* Ca3Si2As2S10 (P212121, #19), treated as non-magnetic: r2SCAN density 2.51 g/cm³, cohesive energy 4.16 eV/atom